When CaScSb (P4/nmm) is calculated with r²SCAN+rVV10 (remark: the magnetic order is undecided), the magnetization M is 0.00 Bohr magnetons per atom.